First-principles data

formula & space group & system & method & work function [eV] & expt. \\
\hline
monoclinic LaCeBr4 & P2/m & (100) facet, Br-terminated, with Ce beneath & r2SCAN+rVV10 & 4.1 & - \\
bismuth iridate pyrochlore & - & (111) facet, terminated by 3 O, with O beneath & DFT-r2SCAN & 5.8 & - \\
tetragonal Co4Al3Si & P4/mmm & (100) facet, Al3Si-terminated, with 4 Co beneath & DFT-r2SCAN & 4.0 & - \\
tetragonal CaNiGa6 & P4/mmm & (102) facet, Ga-terminated, with 2 Ga beneath & DFT-r2SCAN & 4.3 & - \\
cubic BaPt2 & Fd-3m & (110) facet, BaPt-terminated, with Pt beneath & DFT-r2SCAN & 2.1 & - \\
CuAg5 & P4/mmm & (001) surface, ending in Ag over Ag and Cu & DFT-r2SCAN & 4.3 & - \\
La3Pd4Ge4 & Immm & (010) surface, ending in La3Pd4Ge4 over La3Pd4Ge4 & DFT-r2SCAN & 3.7 & - \\
hexagonal YNb6Sn6 & P6/mmm & (10-10) facet, YNb2Sn2-terminated, with 2 Sn beneath & DFT-r2SCAN & 3.9 & - \\
cubic nickel (Ni) & Fm-3m & (100) facet, Ni-terminated, with Ni beneath & DFT-r2SCAN & 5.0 & work function = 4.9 eV ((100) face) \\
LaIrSiP & P4/nmm & (113) surface, ending in P (out of LaP) over La (out of LaP) and Si & DFT-r2SCAN & 3.9 & - \\
Cu3Au-type ZrPt3 & - & (110) facet, ZrPt-terminated, with 2 Pt beneath & DFT-r2SCAN & 2.9 & - \\
cubic La4MgIr & F-43m & (100) facet, terminated by 2 Ir, with 2 La beneath & DFT-r2SCAN & 3.0 & - \\
tetragonal Ca2As & I4/mmm & (101) facet, terminated by half a plane of Ca, with Ca and As beneath & r2SCAN+rVV10 & 2.5 & - \\
tetragonal LaPd2Ge2 & I4/mmm & (001) facet, terminated by half a plane of La, with Ge beneath & DFT-r2SCAN & 2.5 & - \\
cubic Ba4Bi3 & I-43d & (211) facet, terminated by half a plane of Ba, with Ba and Bi beneath & r2SCAN+rVV10 & 2.9 & - \\
Ba4Nb3O12 & P63mc & (10-10) surface, ending in half a plane of O over Ba3Nb2O3 & DFT-r2SCAN & 5.8 & - \\